Calculated properties

ordered Mg0.5Cd0.5S0.5Te0.25Se0.25 in Pm, No. 6
functional: DFT-LDA
remark: doubtful: it includes the strain energy of another functional's geometry
enthalpy of mixing ΔH_mix from the Pmc21 end members MgCdSSe and MgCdSTe: 8.187 meV/atom